First-principles data

formula & space group & theory & net magnetic moment [μB/atom] \\
\hline
NiMo2O7 & R-3, No. 148 & DFT (PBE) & 0.2 \\
Ti2Al5Si & P-4m2, No. 115 & DFT (PBE) & 0.0 \\
Y2Cr3O12 (yttrium chromate(VI)) & R32, No. 155 & r²SCAN+U & 0.0 \\
ThOsBr & P4/nmm, No. 129 & r²SCAN+rVV10 & 0.0 \\
ScZr3Cl4 & R-3m, No. 166 & r²SCAN+D4 & 0.0 \\
MnFeF5 & Cc, No. 9 & r²SCAN+U & 0.0 \\
Ta3C3SeCl & R-3m, No. 166 & r²SCAN+rVV10 & 0.0 \\
NiScO3 & R3, No. 146 & r2SCAN meta-GGA & 0.2 \\
Pb(SeO3)2 & P-3 & r²SCAN+rVV10 & 0.0 \\
KClO4 & I41/a & DFT (PBE) & 0.0 \\
ZnCr2O4 & Fd-3m & DFT (PBE) & 0.0 \\
CdAs & P42/mnm, No. 136 & r2SCAN meta-GGA & 0.0 \\
Na4PdPtO4 & Pmmm, No. 47 & r2SCAN meta-GGA & 0.0 \\
BaSr2Cl6 & P-3m1, No. 164 & r²SCAN+rVV10 & 0.0 \\
MgSb2Br2 & R-3m, No. 166 & r²SCAN+rVV10 & 0.0 \\
SrAu2SnSe4 & I222, No. 23 & HSEsol & 0.0 \\